Computed values

compound; space group; system; functional; remark; result
the reaction CHNH2* → CNH2* + H* on Mo/Si-terminated tetragonal MoSi2(110); -; -; rev-vdW-DF2; this method missed its lab check; activation barrier from the adsorbed reactant 0.46 eV
SiFN(CH3)2 adsorbed on the Si-terminated HfSi(210) surface (b < c < a); -; -; r²SCAN+rVV10//rev-vdW-DF2; the same calculation in rev-vdW-DF2 missed its lab check; formation energy (against CH4(g), NH3(g), SiH4(g), HF(g) and H2(g)) -0.90 eV
sinoite (disilicon dinitride oxide); -; N–O defect pair (NO–ON), charge -1, spin 1/2, about C1 symmetry, nucleus: O with 2 Si at 1.61 to 1.63 Å, 1.61 Å from the atom with the most spin; HSE06; this charge is never the stable one; "isotropic ¹⁷O hyperfine coupling a -36.1 MHz; axial ¹⁷O hyperfine coupling b (A∥ = a + 2b) -14.6 MHz; quadrupole coupling eQVzz/h of ¹⁷O -4.55 MHz; field-gradient asymmetry η 0.46; net spin on the atom (in its Voronoi cell) 0.087 electrons; net s spin on the atom (in its PAW sphere) 0.004 electrons"
monoclinic hafnium dioxide; P21/c, no. 14; S–Ta defect pair (SO–TaHf), charge 0, spin 1/2, on the O site with 3 Hf at a mean 2.08 Å, about C1 symmetry, nucleus: O with 1 Ta at 2.11 Å and 3 Hf at 2.15 to 2.24 Å, 2.11 Å from the atom with the most spin; r²SCAN on HSE06 geometries; in a test radical the isotropic part was over 25% off the all-electron value; "isotropic ¹⁷O hyperfine coupling a -3.10 MHz; axial ¹⁷O hyperfine coupling b (A∥ = a + 2b) -3.05 MHz"
the reaction NiCl2* → NiCl* + Cl* on Al/Ni-terminated NiAl(110) precovered with 7.5 CH3 per nm²; -; 0.94 nm² cell; harmonic transition-state theory on r²SCAN+rVV10//rev-vdW-DF2; "the same calculation in rev-vdW-DF2 missed its lab check on clean surfaces' barriers; the layer rearranges into a lower form than its reference; an adsorbed state may be short-lived; the layer has a lower arrangement that the search missed; the saddle has no imaginary mode on a rigid slab; the layer rearranges into a higher form than its reference, and a lower one may exist; the barrier may be too low, as DFT didn't follow the whole path"; log10 of the backward rate constant in s⁻¹ (300 °C, per site at unit coverages) -2.0
rutile GeO2; P42/mnm; Sb migration by the interstitial mechanism, path: the lowest for long-range travel, charge +3; HSE06; "a rival form or path lies close; not checked against measurements"; "lowest principal value of the saddle's elastic dipole less the ground state's orientation average (positive if it expands the crystal) -20.8 eV; middle principal value of the saddle's elastic dipole less the ground state's orientation average (positive if it expands the crystal) 0.0 eV; highest principal value of the saddle's elastic dipole less the ground state's orientation average (positive if it expands the crystal) 14.2 eV"
silicon (100) surface (2×1) whose dimers each carry one hydrogen atom and one OH group, with all the groups on the same side of the row; -; "I atom (bonded to Ti; one of 4 alike) of intact adsorbed TiI4, coverage 0.85 × 10¹⁴ cm⁻²"; r²SCAN on r²SCAN+rVV10 geometries; "the surface is metastable, as it has a lower form; less sure, as electrons probably drifted into a level that the hole pulls down"; "Bader charge of I (with the core hole, counting its charge) 0.12 e; adsorbate's gain of Bader electrons with the core hole (which overstates the charge transfer) 0.21"
vapor-phase conversion of RhCl3 into Rh(SiH3)2Cl3 via Si2H6 oxidative addition; -; -; transition-state theory with Eckart tunneling on PBE0-D3(BJ)//ωB97X-D3(BJ); "the same calculation in ωB97M-V missed its lab check on rates; in ωB97M-V at 300 °C it's limited by collisions, so only an upper bound; a ground state's spin is unsure; one step's saddle wasn't found in DFT; needs a change of spin, so may be far slower; overstated, as the saddle lies below the reactants; may be far slower at low pressure; a path in another spin may be far faster"; "log10 of the rate constant in cm³ molecule⁻¹ s⁻¹ (100 °C, triplet path, high-pressure limit) -9.5; log10 of the rate constant in cm³ molecule⁻¹ s⁻¹ (200 °C, triplet path, high-pressure limit) -9.4; log10 of the rate constant in cm³ molecule⁻¹ s⁻¹ (300 °C, triplet path, high-pressure limit) -9.4; log10 of the rate constant in cm³ molecule⁻¹ s⁻¹ (400 °C, triplet path, high-pressure limit) -9.4"
the gas-phase reaction Ca(OAc)2 → Ca(OAc) + OAc; -; -; a collision-limit estimate on CCSD(T)//PBE0-D3(BJ); "not checked against measurements; the program warned about an electronic state"; "log10 of an upper bound on the high-pressure rate constant in s⁻¹ (200 °C) -42.0; log10 of an upper bound on the high-pressure rate constant in s⁻¹ (300 °C) -31.2; log10 of an upper bound on the high-pressure rate constant in s⁻¹ (400 °C) -23.7"
α-cristobalite SiO2(101) with 4.9 single silanols per nm²; -; "band of the O-H stretch of weakly hydrogen-bonded OH bonded to Si (the lower in wavenumber of 2 such; one mode per cell) at the reacting site before the step O-H* + InMe3 → O-InMe2* + CH4, 1.6 nm² cell"; r²SCAN+rVV10; -; "mean length of the stretching bonds 0.968 Å; Cartesian force constant between the bond's two atoms (along the bond) 47.1 eV/Å²; hydrogen-bond length from H to O 2.30 Å"
hafnon (hafnium orthosilicate); -; P–Ti defect pair (PSi–TiHf), charge 0, C2v symmetry, local vibrational mode: the 2nd highest of 2; r2SCAN; "its lab check passed, but had no case like this; may lie within the host's longitudinal optical band"; harmonic wavenumber 1134 cm-1
polar-oriented GaN with Si3N4 overlayers; -; "N atom (bonded to 4 Ga at 1.87 to 2.02 Å; 3.2 Å from the defect's centre; 5.9 Å into the GaN from the interface at the N face (000-1) of GaN) at an N vacancy (charge +3; 6.0 Å into the GaN from the interface at the N face (000-1) of GaN) in a stack"; HSE06 ΔSCF; "atoms' shifts narrowly missed their lab check; one small model of the interface"; core-level N 1s binding-energy shift (relative to the mean line inside the GaN without the defect) 1.42 eV
Al3Ni2; P-3m1, no. 164; random distribution of C on the Ni sublattice, Ni-site fraction 15%, overall site fraction 6.0/100; r²SCAN on PBEsol geometries; "many defects may have changed form on relaxing; a cell changed shape, which a film might not allow"; "rough share of the projected density of states at the Fermi level (on Al) 18 %; rough share of the projected density of states at the Fermi level (on Ni) 76 %; rough share of the projected density of states at the Fermi level (on C) 6 %"
Si (Fd-3m) with N on 0.463% of the Si sites (2.3×10²⁰ cm⁻³); -; periodic array of neutral dopants, at the undoped r2SCAN lattice, site symmetry 3m, no spin-orbit coupling; TASK on r²SCAN geometries; "not checked against measurements; another form is close in energy, and other methods may prefer it; one dopant per cell can't show mixed charge states"; number of free carriers per dopant in the host's bands 0.00
t-zirconium oxide; -; Cd dopant on a Zr site (CdZr); r²SCAN with HSE06 band edges; -; lower bound on the Huang Rhys factor (electron capture at charge 0) 57.5
isolated neutral Ta–Pb diatomic system; -; state: lowest found, energy reference: free atoms; scalar-relativistic MP2; "not checked against measurements; lacks spin-orbit coupling, which matters here"; "interaction energy (1.2 Å apart) 142.9 eV; interaction energy (1.3 Å apart) 94.11 eV; interaction energy (1.4 Å apart) 62.08 eV; interaction energy (1.5 Å apart) 40.85 eV; interaction energy (1.8 Å apart) 10.29 eV; interaction energy (2 Å apart) 2.506 eV"